formula  space group  system  theory  remark  result
amorphous gallium-zinc oxide (1:1 Ga:Zn)  -  H on metal at interstitial H (charge -1)  HSE06 on r2SCAN geometries  such values missed their lab check, which had only other elements; a learned potential made the glass; some sites include a lasting rearrangement of the glass; most sites probably have a lower form  avg. absolute ²H QCC (C_Q, 8 sites) 0.059 MHz; smallest ²H NMR quadrupolar coupling magnitude C_Q in a set of 8 sites 0.036 MHz; magnitude of the ²H NQCC C_Q, highest of 8 sites 0.080 MHz; ²H C_Q magnitude std. dev. (1σ, 8 sites) 0.015 MHz
Si-substituted Al0.67Sc0.33N in the zinc blende structure, 18.8% of cation sites, charge-balanced by empty cation sites (6.25% of cation sites)  -  stress-free, one quasi-random Al20Sc16Si9N48 cell  DFT-r2SCAN  not checked against measurements  unit-cell dimension a 4.499 Å
ZnInGaO4  R3m  Ti on In's site  DD-RSH-CAM  -  minimum Ti–O interatomic distance in charge state +1 1.95 Å; Ti displacement from the ideal lattice site, charge state +1 0.06 Å; minimum Ti–O interatomic distance in charge state 0 2.10 Å; Ti displacement from the ideal lattice site, charge state 0 0.01 Å
gas-phase ion-pair formation e⁻ + SnMe3Br → SnMe3⁺ + Br⁻ + e⁻  -  -  B2GP-PLYP-D3(BJ)//ωB97X-D3(BJ)  not checked against measurements  0 K thermochemical limit for the reaction 6.77 eV
gaseous HfCp2F2  -  name: bis(cyclopentadienyl)difluorohafnium  B2GP-PLYP-D3(BJ)//ωB97X-D3(BJ)  not checked against measurements; more diffuse functions might bind the anion more; the ion is at best metastable; a dipole-bound anion wouldn't show in this basis  EA (adiabatic) -0.25 eV
gaseous MgEtCl  -  name: chloro(ethyl)magnesium  ωB97M-V without VV10//ωB97X-D3(BJ)  -  net dipole moment 2.29 D
AlF3 adsorbed on Ru(0001)  -  -  optB88-vdW//rev-vdW-DF2  the same calculation in rev-vdW-DF2 missed its lab check on binding energies  ΔG of adsorption at 200 °C and a pressure of 10 Pa, harmonic adsorbate model -0.35 eV; ΔG of adsorption at 300 °C and a pressure of 10 Pa, harmonic adsorbate model -0.11 eV; ΔG of adsorption at 400 °C and a pressure of 10 Pa, harmonic adsorbate model 0.14 eV
Rh  Fm-3m, #225  isolated 0.27 nm thick (110) slab, 2 atomic layers, 300 K, current along [001]  PBEsol + non-self-consistent spin-orbit coupling on rescaled r2SCAN geometries  not checked against measurements  width-normalised ballistic conductance for a chemical potential shift of -0.2 eV 4.34 G₀/nm; width-normalised ballistic conductance for a chemical potential shift of -0.1 eV 4.25 G₀/nm; width-normalised ballistic conductance for a chemical potential shift of +0.1 eV 5.37 G₀/nm; width-normalised ballistic conductance for a chemical potential shift of +0.2 eV 5.98 G₀/nm
Si-doped t-HfO2 (P42/nmc, 6.25% Si on cation sites)  -  clamped to the polar phase's (111) plane at -3% biaxial strain, in its own lowest orientation, one quasi-random Hf30Si2O64 cell  DFT (LDA)  the same calculation in r2SCAN+rVV10 missed its lab check; the monoclinic phase is strongly distorted; the tetragonal cell is distorted, and is tetragonal only on average  ΔE relative to the m-phase film -46.5 meV per formula unit
interstitial C at the coincidence interface of NiAl(110) with bcc Ta(110)  -  one solute atom per 0.70 nm², matched at 2:3 surface cells, rotated by 0°, Ta strained by 0.1% and 0.1%  DFT-PBEsol  the same calculation in r2SCAN missed its lab check; an idealized interface, with no sites tried inside the Ta; the conductor would break within itself first  change in Griffith work of interfacial separation per solute atom (Rice-Wang, negative if embrittling), solute on the NiAl fracture surface 1.59 eV
the gas-phase ion-pair formation e⁻ + WF3Cl2 → WF2Cl2⁺ + F⁻ + e⁻  -  -  B2GP-PLYP-D3(BJ)//ωB97X-D3(BJ)  not checked against measurements  0 K thermochemical limit for the reaction 9.60 eV
e + SnH2(THF) → SnH(THF) + H⁻ (dissociative attachment, gas phase)  -  thf: tetrahydrofuran  B2GP-PLYP-D3(BJ)//ωB97X-D3(BJ)  not checked against measurements  0 K thermochemical limit for the reaction 2.16 eV